Si on C's site near the interface of nitrided SiO2 on the polar faces of 4H-SiC, 3.1 Å into the 4H-SiC from interface 2, the C face, (000-1), of 4H-SiC against nitrided SiO2, at a site bonded to 4 Si by HISS (remark: one site in one model; a metastable level in HSE06; includes a wider rearrangement of the stack; not converged with the cell's size; a broken-symmetry spin state; the same calculation in HSE06 missed its lab check) → transition level above valence band of 4H-SiC (+3/+2) 0.57 eV